r²SCAN gives SrCu5P2 [R-3m] a volume of 16.8 Å³/atom. r²SCAN gives TiTaB4 [P6/mmm] a volume of 8.8 Å³/atom. r²SCAN predicts that hexagonal PmAl3 [No. 194] has a volume of 20.7 Å³/atom. r²SCAN+rVV10 predicts that trigonal In2Se [No. 164] has a volume of 26.7 Å³/atom.